LDA run on trigonal Re2Nb (space group #164) finished: ΔEf = 0.01 eV/atom
PBEsol run on cubic AlB3N4 (space group #215) finished: ΔEf = -1.12 eV/atom
rVV10 run on trigonal InCu2Au (space group #156) finished: ΔEf = 0.14 eV/atom
LDA run on PbSb2O6 (space group P-31m) finished: ΔEf = -1.65 eV/atom
PET-OMAD-S (machine-learned potential) run on rhombohedral AlInSb2 (space group #160) finished: ΔEf = -0.08 eV/atom
revPBE run on hexagonal Zn2SSe (space group #187) finished: ΔEf = -0.54 eV/atom
r²SCAN run on TlSe-type thallium indium telluride finished: ΔEf = -0.49 eV/atom
r²SCAN run on InAlP2 (space group R-3m) finished: ΔEf = -0.22 eV/atom
r²SCAN run on TiTaGe2 (space group P4/mmm) finished: ΔEf = -0.15 eV/atom
PBEsol run on orthorhombic CuAl (space group #51) finished: ΔEf = -0.20 eV/atom; vs experiment: CuAl (C2/m): formation enthalpy = -9.8 kcal/mol (298 K)
PBEsol run on cubic ZnLi2Ge (space group #216) finished: ΔEf = -0.34 eV/atom
SevenNet-l3i5 (machine-learned potential) run on tetragonal NbTi3CN3 (space group #99) finished: ΔEf = -1.38 eV/atom
MACE-MPA-0 (machine-learned potential) run on RuS2 (space group P42/mnm) finished: ΔEf = -0.26 eV/atom; vs experiment: RuS2 (Pa-3): formation enthalpy = -47 kcal/mol (298 K)
PBEsol run on defect chalcopyrite mercury gallium telluride finished: ΔEf = -0.26 eV/atom
rev-vdW-DF2 run on rhombohedral TiVC (space group #160) finished: ΔEf = -0.56 eV/atom
PET-OMAD-S (machine-learned potential) run on Y4AsP3 (space group Pm-3m) finished: ΔEf = -1.66 eV/atom
PET-OMAD-S (machine-learned potential) run on LiCa3 (space group Pm-3m) finished: ΔEf = 0.05 eV/atom
PET-OMAD-S (machine-learned potential) run on Hf2ZrC2N (space group P3m1) finished: ΔEf = -1.37 eV/atom
r²SCAN run on orthorhombic MoTa2CN2 (space group #38) finished: ΔEf = -0.89 eV/atom
PET-OMat-S (machine-learned potential) run on caesium silver antimony chloride double perovskite finished: ΔEf = -1.47 eV/atom
r²SCAN run on cubic SnCaF6 (space group #225) finished: ΔEf = -3.32 eV/atom
PBEsol run on rhombohedral Al4PAs3 (space group #160) finished: ΔEf = -0.46 eV/atom
AM05 run on hexagonal Al2CGe (space group #194) finished: ΔEf = -0.02 eV/atom
LDA run on rock-salt scandium monoselenide finished: ΔEf = -1.75 eV/atom